r2SCAN molecular dynamics run on fluorinated monoclinic HfO2(-111), with 18.3 F per nm², after adding 6.1 HF per nm², one impact of a neutral 50 eV Ar atom, incident along the normal, aimed at a point 0.1 Å from the highest Hf atom, on a line that passes 1.11 Å from F 1.6 Å above the top and 1.72 Å from F 1.2 Å above the top, slab at 0 K, depths below the host's highest atom, negative above it (remark: the total energy wasn't well conserved; one trajectory, not a mean) finished: projectile kinetic energy at 27.4 fs = 2.32 eV, projectile kinetic energy at 37.3 fs = 10.81 eV, projectile kinetic energy at 46 fs = 11.02 eV, projectile kinetic energy at 54.6 fs = 11.14 eV, projectile kinetic energy at 62.9 fs = 11.19 eV
r2SCAN molecular dynamics run on bare Cu(110), one impact of a neutral 25 eV Ar atom, incident along the normal, on a line that passes 1.25 Å from Cu at the top and 1.01 Å from Cu 1.1 Å below the top, slab at 0 K, depths below the host's highest atom, negative above it (remark: one trajectory, not a mean) finished: projectile kinetic energy at 41.4 fs = 4.53 eV, projectile kinetic energy at 43.4 fs = 3.22 eV, projectile kinetic energy at 65 fs = 1.90 eV, projectile kinetic energy at 83.8 fs = 2.90 eV, projectile kinetic energy at 117.3 fs = 3.23 eV, projectile kinetic energy at 133.7 fs = 3.23 eV